First-principles data

[DFT (PBEsol)] Ni6Au2Pd3Mn (space group Pmm2): spin polarisation near the Fermi level = -39.33 %
[r2SCAN meta-GGA] (11-20)-oriented Cd2Dy surface (space group P6/mmm), 4.9 Å film: spin polarisation near the Fermi level = -35.30 %, largest spin moment on one atom = 4.698 μB
[r²SCAN+rVV10] (010)-oriented Ni3CoFe2 surface (space group Cmmm), 5.2 Å film (remark: doubtful): spin polarisation near the Fermi level = -72.70 %
[HSE06 hybrid DFT] Pt3Fe (space group P6_3/mmc) (remark: doubtful): spin polarisation near the Fermi level = -22.79 %
[DFT (PBEsol)] Au3Mn, slab model of the (100) surface, about 8 Å thick, with Ag for the outermost Au (remark: doubtful): spin polarisation near the Fermi level = -32.31 %
[DFT (PBEsol)] Fe2AgS3 (space group P21/c), (010) surface, 9.2 Å film (remark: doubtful: the run may have ended in a false, metastable or unconverged electronic or spin state): spin polarisation near the Fermi level = -6.04 %
[r²SCAN+rVV10] (111)-oriented Ni3Rh surface (space group Pm-3m), 8.2 Å film: spin polarisation near the Fermi level = -78.90 %, largest spin moment on one atom = 1.001 μB
[r2SCAN meta-GGA] (110)-oriented NiPt2Co2Fe5 surface (space group P4mm), 7.6 Å film (remark: doubtful): spin polarisation near the Fermi level = -57.97 %
[DFT (PBEsol)] half-Heusler NiYbSb: spin polarisation near the Fermi level = -28.42 %, largest spin moment on one atom = 0.280 μB
[HSE06 hybrid DFT] (110)-oriented Al5Ni2Co2Rh surface (space group P4/mmm), 6.1 Å film (remark: doubtful): spin polarisation near the Fermi level = 1.22 %
[r2SCAN meta-GGA] SnTi6Sb2, slab model of the (10-10) surface, about 12 Å thick (on the ordered crystal's own axes), with Hf for the outermost Ti: spin polarisation near the Fermi level = -2.86 %, largest spin moment on one atom = 0.996 μB
[r2SCAN meta-GGA] CoCu2Al3 (space group P3m1), (11-20) surface, 6.8 Å film (remark: doubtful): spin polarisation near the Fermi level = -8.43 %
[DFT (PBEsol)] (110)-oriented GaCo2Fe surface (space group Fm-3m), 8.0 Å film (remark: doubtful): spin polarisation near the Fermi level = -25.87 %
[DFT (PBEsol)] Co7Zr4Ge6 (space group Im-3m), Mn on the Zr site (Mn_Zr), 25% Mn: spin polarisation near the Fermi level = 1.74 %, largest spin moment on one atom = 3.462 μB
[r2SCAN meta-GGA] Al4NiGdGe2 (space group R-3m), Si on the Ge site (Si_Ge), 1 in 8 (remark: doubtful): spin polarisation near the Fermi level = 5.32 %
[DFT (PBEsol)] Al2Pd6Pt3Ni5 (space group C2): spin polarisation near the Fermi level = -27.45 %, largest spin moment on one atom = 0.665 μB
[DFT (PBEsol)] η-Ni2Ti4O, Hf on the Ti site (Hf_Ti) (16-fold site), 1 in 16 (remark: doubtful: the cells may be in different spin or electronic states, so their differences needn't come from the stated change): spin polarisation near the Fermi level = 0.51 %, net spin moment of the cell = 0.813 μB, largest spin moment on one atom = 0.181 μB
[HSE06 hybrid DFT] Ru2YbSi2, slab model of the (100) surface, about 8 Å thick, with Fe for the outermost Ru: spin polarisation near the Fermi level = -23.41 %, largest spin moment on one atom = 2.760 μB
[WC] (110)-oriented C1b RhMnSb surface, 6.4 Å film (remark: doubtful): spin polarisation near the Fermi level = -1.15 %
[MS0] Y2V2O7 (space group Fd-3m), Ta substituting for V, 1 in 8: spin polarisation near the Fermi level = 99.88 %, net spin moment of the cell = 8 μB, largest spin moment on one atom = 1.310 μB
[r2SCAN meta-GGA] Al8Rh2Fe, slab model of the (001) surface, about 11 Å thick (on the ordered crystal's own axes), with In for the outermost Al (remark: doubtful): spin polarisation near the Fermi level = 24.47 %, largest spin moment on one atom = 1.547 μB
[r²SCAN+D3(BJ)-ATM] MoHfO4 (space group Cmmm), neutral Hf vacancy defect (Vac_Hf), 24-atom cell: spin polarisation near the Fermi level = 97.13 %, net spin moment of the cell = 4 μB, largest spin moment on one atom = 0.698 μB
[DFT (PBEsol)] TbPd2Sn (space group Fm-3m), (110) surface, 9.5 Å film: spin polarisation near the Fermi level = -74.52 %, largest spin moment on one atom = 5.859 μB
[HSE06+D3(BJ)] ZrVTe4 (space group P2/m): spin polarisation near the Fermi level = 31.21 %, largest spin moment on one atom = 1.950 μB